Computed values

When Al₂Ag₅ (space group C2/c) is calculated with r2SCAN, the E_form is -0.05 eV atom⁻¹.